DFT results

Task: estimate the LAK result for O on N's site in a stack of monoclinic HfO2(010) between TiN(001) electrodes with 3.7 more O per nm² (electrode termination layer at interface 1, number of Ti neighbours = 5, sheet density 9.4×10¹³/cm²) (remark: one site in one model; not checked against measurements).
Answer: formation energy at the electrode's Fermi level (against O2 molecules and N2 molecules) -2.40 eV